DFT results

## rhombohedral ScCsTe2 (R3m)
PET-OMat-S+D3(BJ) (machine-learned potential) results
volume: 35 Å³/atom